DFT results

Task: estimate the r2SCAN meta-GGA result for RhHf₅Sb₂ (space group #140).
Answer: magnetic moment 0.07 Bohr magnetons per atom

Task: estimate the r²SCAN+rVV10 result for Ca₆AsP₂Cl₃ (space group #12).
Answer: formation energy from the elements -1.96 eV per atom

Q: What does r2SCAN meta-GGA give for Al₇Ga₂W₂ (space group #12)?
A: The K_0 is 122 GPa.

Task: estimate the r2SCAN meta-GGA result for SrPtGa4 (space group Cmcm).
Answer: mean atomic volume 19.6 Å3/atom

Q: What does HSE06 hybrid DFT give for In₂YNaBr₆ (space group #146)?
A: The calculated energy band gap is 4.03 eV.

Q: What does r²SCAN+rVV10 give for Fe₂RaSe₄ (space group #87)?
A: The maximum integrated spin magnetization within an atomic sphere is 3.24 μB.

Task: estimate the HSE06 hybrid DFT result for PdCuCl₆ (space group #12).
Answer: calculated lowest direct bandgap 1.28 eV

Task: estimate the r²SCAN+U result for MnMg₂BiO₆ (space group #63).
Answer: Mn spin moment magnitude (with SOC) 1.49 μB